{"compound": "ordered PbS0.5Se0.5", "system": "sheet", "method": "HSE06@PBE", "remark": "doubtful", "electron affinity [eV]": 2.86}
{"compound": "Sn3S5Se", "system": "sheet", "method": "PBEsol", "remark": "doubtful", "electron affinity [eV]": 5.29}
{"compound": "GeSSe", "system": "sheet, -1.2% uniaxial strain in its plane, at right angles to a shortest lattice vector", "method": "r2SCAN", "remark": "doubtful", "electron affinity [eV]": 5.62}
{"compound": "ordered Sn0.5Si0.5SSe", "system": "sheet, +1.5% biaxial strain in its plane", "method": "HSE06@PBE", "remark": "doubtful", "electron affinity [eV]": 5.71}
{"compound": "SnZrS4", "system": "sheet", "method": "r2SCAN", "electron affinity [eV]": 6.33}
{"compound": "AsSbSTe2", "system": "sheet, +3.2% biaxial strain in its plane", "method": "r2SCAN+D3(BJ)", "remark": "doubtful", "electron affinity [eV]": 5.20}
{"compound": "SnPbO2", "system": "sheet, +4% biaxial strain in its plane", "method": "PBE", "remark": "doubtful", "electron affinity [eV]": 3.28}
{"compound": "ordered Ge0.5Sn0.5S0.5Se1.5", "system": "sheet", "method": "r2SCAN", "remark": "doubtful", "electron affinity [eV]": 5.46}